PET-MAD-S 1.6 (machine-learned potential) run on SrCuAsF in P4/nmm finished: mean atomic volume = 18.2 Å³/atom
DFT-HSE06 run on ordered MoOI0.5Cl3.5 in P1 finished: average electron effective mass = 1.48 m_0
HISS run on LuMn2Sn2 in I4/mmm, -3% biaxial strain in the (100) plane (remark: not the ground state) finished: computed electronic band gap = 0.00 eV
DFT-r2SCAN run on AlB2N2As in P3m1 finished: strong-absorption onset (α = 10 μm⁻¹) = 3.656 eV, reflectivity R(λ = 589 nm) = 20.99 %, refractive index n (λ = 589 nm) = 2.691, k at 589 nm = 0.031, refractive index n (λ = 193 nm) = 3.149, k at 193 nm = 1.125
DFT-PBEsol run on Ca3MgTe4O16 in C2 finished: mean atomic volume = 12.7 Å³/atom
r²SCAN+rVV10 run on WSTe in P2/m finished: mean atomic volume = 21.4 Å³/atom
DFT-r2SCAN run on FePt2Co6 in C2/m finished: density of states within about 0.2 eV of the Fermi energy = 0.790 states/eV per atom, degree of spin polarisation around E_F = -63.77 %, largest local spin magnetic moment μ_spin = 2.978 μB
WC run on ordered Ba0.5Sr0.5PtSn3 in Amm2 (remark: doubtful: it includes the strain energy of another functional's geometry) finished: ΔE_f = -0.69 eV per atom
SevenNet-0 (machine-learned potential) run on Zr6WPd in I4/mmm, on the lattice of Nb6WPd finished: B_0 = 214 GPa
DFT-r2SCAN run on ordered MgHfPt2Sb0.5As1.5 in C2, -1.6% biaxial strain in the (001) plane finished: elastic strain energy = 6.495 meV atom⁻¹, average in-plane normal stress (+ tensile, − compressive) = -3.417 GPa
DFT-HSE06 run on ordered In0.6Al0.4Sb0.6As0.4 in Cm, at 2 GPa finished: computed minimum direct energy gap = 1.008 eV
MACE-MPA-0 (machine-learned potential) run on Ta2Fe3Co in P63/mmc finished: G_VRH = 61.84 GPa, Hill-averaged Young's modulus = 167.1 GPa, elastic modulus C11 = 280.3 GPa, elastic modulus C12 = 141.9 GPa, elastic modulus C13 = 133.7 GPa, elastic modulus C33 = 305.8 GPa
DFT-HSE06 run on B-type scandium oxide in C2/m finished: minimum first-shell distance around Sc = 2.032 angstrom, longest Sc–X distance (X = first-shell neighbor) = 2.360 angstrom
DFT (LDA) run on MgMnSe2 in P-4m2, at 3 GPa finished: largest local spin magnetic moment μ_spin = 4.358 μB
DFT-HSE06 run on Hf3TiS8, sheet, on the lattice of Hf3TiSe8 finished: IP = 7.16 eV
DFT (LDA) run on LaLiCu2Ni2 in P-3m1, +2% biaxial strain in the (10-10) plane finished: computed electronic band gap = 0.00 eV
PET-OMAD-S (machine-learned potential) run on CdI3 in C2 finished: ΔE_f = -0.58 eV per atom
rev-vdW-DF2 run on PN9 in R-3 finished: m_h* (harmonic average over directions) = 4.011 m_0
HSE03 run on K4ThSe4 in C2/m finished: Debye temperature from elastic constants = 165.8 K
MACE-MPA-0 (machine-learned potential) run on Au2InO4 in I41/a finished: mean atomic volume = 12.9 Å³/atom
PET-OMat-S (machine-learned potential) run on Hf4CrC2Te in P-6m2 (remark: without LO-TO splitting) finished: highest phonon wavenumber at q = 0 (without LO–TO splitting) = 535 cm-1
PET-OMat-S (machine-learned potential) run on Zr4BN3 in Pm-3m, at 8 GPa finished: mean atomic volume = 12.2 Å³/atom
SevenNet-l3i5 (machine-learned potential) run on ordered GeS0.25Se0.25Te0.5 in P4/mmm finished: B_0 = 53 GPa
DFT-HSE06 run on VMn4Mo5 in P4/mmm finished: ΔE_f = 0.77 eV per atom